Simulation summary

Formula & Case & Theory & Remark & Isotropic ¹⁸⁹Os hyperfine coupling a [MHz] \\
\hline
tetragonal GeO$_2$ & Os on the Ge site, charge 0, spin 1, about D2h symmetry, nucleus: Os with 6 O at 1.95 to 1.97 Å, part of the defect and with the most spin & PBEsol on HSE06 geometries & transition-metal guests' couplings missed their lab check; much of the isotropic part may be the PAW potential's error; the PAW potential made test molecules' isotropic parts too large; the orbital term is left out, and may be large; the isotropic part lacks core polarization & -234 \\